Simulation summary

HfVSe4 in P21/c | MACE-MPA-0 (machine-learned potential) | volume per atom 22.4 Å3/atom